First-principles data

Task: estimate the SevenNet-l3i5 (machine-learned potential) result for the (1 0 0) face of LaZnAl (Pnma, no. 62) (11.5 Å film).
Answer: specific surface energy 0.87 J/m^2

Q: What does HISS+SOC give for the (0 1 0) face of Hf2RuPdBi2 (I-42d, no. 122) (9.0 Å film) (remark: doubtful: it includes the strain energy of another functional's geometry)?
A: The specific surface energy is 1.45 J/m^2.

Task: estimate the r²SCAN+rVV10 result for the (1 0 0) face of FePt2Ni (I-4m2, no. 119) (9.3 Å film).
Answer: specific surface energy 2.59 J/m^2

Q: What does HSE06 give for the (1 1 0) face of Sc3HfCu2 (P4/mmm, no. 123) (6.8 Å film) (remark: doubtful: it includes the strain energy of another functional's geometry)?
A: The specific surface energy is 1.46 J/m^2.